Simulation summary

* ZrSb4O12 (space group I4/mmm): r²SCAN shifted to the HSE06 gap ordinary refractive index at 589 nm 2.02, nc(589 nm) 2.06